Simulation summary

Within r²SCAN-L, monoclinic AlPt2Pd4La2 in C2/m (+2.4% strain applied along the [001] axis) is found to have an average DOS within approximately ±0.2 eV of the Fermi level of 0.385 states/eV per atom.
CsPtF6 in R-3m (-2% uniaxial strain along [1-100]) was studied in v2-sregTM (remark: doubtful: the cells may differ in a second way, such as a distortion that only some of them made, so their differences needn't come from the stated change), where its average DOS within approximately ±0.2 eV of the Fermi level equals 1.583 states/eV per atom.